compound & space group & case & theory & remark & result \\
\hline
ZnY8P3Te4 & R-3m, no. 166 & - & r2SCAN & - & density of states N(E) averaged over approximately E_F ± 0.4 eV 0.401 states/eV per atom \\
Ti3S5Te & P3m1, no. 156 & P_Te defect, substituted fraction x = 1/4 & HSE06+D3(BJ) & - & ΔE_sub 0.77 eV \\
Ag9AuSn4 intermetallic & P1, no. 1 & far configuration & MACE-MPA-0 (machine-learned potential) & - & defect–defect interaction energy (negative if attractive) 0.003 eV \\
Pb4CdS5 (lead cadmium sulfide) & Immm, no. 71 & - & vdW-DF2 & - & direction-averaged hole mass m_h (harmonic mean) 0.353 mₑ \\
SrMg2O3 & Immm & - & DD-r²SCANH & - & calculated band gap 6.43 eV \\
MnSbSe2Br & Pnma, no. 62 & - & PBEsol+DMFT & not the ground state & largest persistent d-electron local moment in the paramagnet 4.838 Bohr magnetons; max. instantaneous d moment 4.855 Bohr magnetons \\
IrCs2ClBr5 & I4mm, no. 107 & - & LDA & - & density of states N(E) averaged over approximately E_F ± 0.4 eV 0.890 states/eV per atom \\
Nb3Ag2 intermetallic & I4/mmm, no. 139 & (110) facet, 9.5 Å thick & HISS & - & WF 4.47 eV \\
SrY3Zn4 intermetallic & P4/mmm, no. 123 & neutral V_Y defect (site 3 of 3), 32-atom supercell, elemental reference states & HSE06 & doubtful: it includes the strain energy of another functional's geometry & energy of formation 2.30 eV \\
Hg3Cd2S3Se2 & Imm2, no. 44 & - & PET-MAD-S 1.6 (machine-learned potential) & - & ΔE_f -0.46 eV/atom \\
RhPt2Zn3 & P4/mmm & (101) surface, 11.4 Å film & r²SCAN+SOC & - & WF 4.60 eV \\
Pd8Cu & I4/mmm & (110) surface, 17.3 Å film & LDA & - & WF 5.41 eV \\
Ba2CoN2 (barium cobalt nitride) & - & film, in (001) orientation,, ca. 13 Å thick, in the ordered crystal's own setting, outermost N sites occupied by C & PBEsol & - & average nearest-neighbor distance ⟨d_NN⟩ 2.148 Å; out-of-plane distance between the outermost atoms 10.16 Å; shortest interatomic distance between a substituted site and the remainder of the film 1.674 Å \\
Fe12ZnInGe2 (iron zinc indium germanide) & I4/mmm, no. 139 & - & SevenNet-l3i5 (machine-learned potential) & - & incompressibility 181 GPa \\
TaMo2 intermetallic & P4/mmm, no. 123 & neutral V_Mo defect (next to 8 Mo), 24-atom supercell & MS-B86bl & - & density of states N(E) averaged over approximately E_F ± 0.4 eV 0.721 states/eV per atom \\
6R-TaSe2 & R3m & Sn substituting for Se (site 4 of 4), 6.25% Sn & optB88-vdW & doubtful: the cells may differ in a second way, such as a distortion that only some of them made, so their differences needn't come from the stated change & density of states N(E) averaged over approximately E_F ± 0.4 eV 0.552 states/eV per atom \\
TiCo2Pt intermetallic & P4/mmm, no. 123 & neutral Co_Pt defect, 32-atom supercell, elemental reference states & PET-OMat-S (machine-learned potential) & - & energy of formation 1.17 eV \\
PtSn3S7Se & Cm, no. 8 & Sb_S defect (site 4 of 5), substituted fraction x = 1/14 & PET-OMat-S (machine-learned potential) & - & ΔE_sub 1.35 eV \\
Nb5WC2N4 & Imm2 & Ta substituting for Nb (site 1 of 3), 1 in 10 & PET-MAD-S 1.6 (machine-learned potential) & - & ΔE_sub -0.06 eV \\
Y2Ni4AuAs3 (yttrium nickel gold arsenide) & P-4m2, no. 115 & neutral Y_Ni defect (site 1 of 3), 30-atom supercell & HSE06 & - & density of states N(E) averaged over approximately E_F ± 0.4 eV 0.324 states/eV per atom \\
Mg4GaSn & P4/mmm & (101) surface, 11.4 Å film & r2SCAN & - & E_surf 0.63 J/m2 \\
CsZnInP2 (cesium zinc indium phosphide) & C2/m, no. 12 & (110) facet, 11.9 Å thick & HISS+SOC & - & E_vac − E_VBM 3.69 eV \\
CaP2O4H4 & C2/c, no. 15 & neutral V_P defect, 44-atom supercell, elemental reference states & r²SCAN+D3(BJ) & - & energy of formation 2.62 eV \\
PtAuGa2 & P-3m1 & Si substituting for Ga, 8.33% Si & r²SCAN+SOC & - & density of states N(E) averaged over approximately E_F ± 0.4 eV 0.362 states/eV per atom \\